DFT results

With optB88-vdW, we obtain for AgNiAl intermetallic in I4mm an electronic DOS in a window of about ±0.2 eV centered on the Fermi energy of 0.393 states/eV per atom and a Fermi-surface average of v$_{F}$ of 7.268 10⁵ m/s.
Calculations on the (110) facet of B2 ruthenium aluminide (8.4 Å slab) with GGA-PBEsol yield an electronic DOS in a window of about ±0.2 eV centered on the Fermi energy of 0.884 states/eV per atom.
With optB86b-vdW, we obtain for CK$_{2}$Sn$_{2}$Te in P3m1 an electronic DOS in a window of about ±0.2 eV centered on the Fermi energy of 0.773 states/eV per atom.
Calculations on the (100) facet of CHf$_{2}$Si in Pmn2$_{1}$ (9.6 Å slab) with GGA-PBE yield an electronic DOS in a window of about ±0.2 eV centered on the Fermi energy of 0.379 states/eV per atom.
Calculations on the (001) facet of palladium boride (Pd$_{3}$B) in Pnma (9.7 Å slab) with r²SCAN+rVV10 yield an electronic DOS in a window of about ±0.2 eV centered on the Fermi energy of 0.365 states/eV per atom.
Calculations on a (001)-oriented slab of ytterbium silicide (YbSi) (thickness of about 8 Å, with substitution of the outermost Si by Sb) with GGA-PBEsol (remark: doubtful) yield an electronic DOS in a window of about ±0.2 eV centered on the Fermi energy of 0.280 states/eV per atom.
With PW91, we obtain for a (111)-oriented slab of AuGa$_{2}$ intermetallic (thickness of about 14 Å, with substitution of the outermost Ga by Sb) an electronic DOS in a window of about ±0.2 eV centered on the Fermi energy of 0.353 states/eV per atom.
Calculations on the (10-10) facet of NiAg intermetallic in R-3m (6.2 Å slab) with GGA-PBEsol (remark: doubtful) yield an electronic DOS in a window of about ±0.2 eV centered on the Fermi energy of 1.354 states/eV per atom.
With GGA-PBE, we obtain for platinum palladium nickel silicide (PtPd$_{2}$Ni$_{3}$Si$_{3}$) in Amm2 an electronic DOS in a window of about ±0.2 eV centered on the Fermi energy of 0.253 states/eV per atom.
Calculations on the (010) facet of cobalt tungsten phosphide (CoWP) in Pnma (7.4 Å slab) with GGA-PBEsol yield an electronic DOS in a window of about ±0.2 eV centered on the Fermi energy of 0.931 states/eV per atom.
Calculations on a (111)-oriented slab of Ag$_{3}$Zn intermetallic (thickness of about 9 Å, with substitution of the outermost Ag by Pt) with GGA-PBE (remark: doubtful) yield an electronic DOS in a window of about ±0.2 eV centered on the Fermi energy of 0.346 states/eV per atom.
Calculations on a (11-20)-oriented slab of YGa$_{2}$ intermetallic (thickness of about 13 Å, with substitution of the outermost Ga by Si) with GGA-PBE yield an electronic DOS in a window of about ±0.2 eV centered on the Fermi energy of 0.475 states/eV per atom.
Calculations on a (001) film of Cu2Sb (about 12 Å thick) with GGA-PBEsol yield an electronic DOS in a window of about ±0.2 eV centered on the Fermi energy of 0.405 states/eV per atom.
With LDA, we obtain for the (100) facet of lead cadmium telluride (PbCdTe$_{2}$) in Pmn2$_{1}$ (6.8 Å slab) (remark: doubtful) an electronic DOS in a window of about ±0.2 eV centered on the Fermi energy of 0.252 states/eV per atom.
Calculations on YNi$_{2}$B$_{2}$C (yttrium nickel borocarbide) in I4/mmm with LDA yield an electronic DOS in a window of about ±0.2 eV centered on the Fermi energy of 0.447 states/eV per atom.
Calculations on the (110) facet of hafnium zirconium carbide (HfZrC$_{2}$) in P4/mmm (7.0 Å slab) with GGA-PBEsol yield an electronic DOS in a window of about ±0.2 eV centered on the Fermi energy of 0.203 states/eV per atom.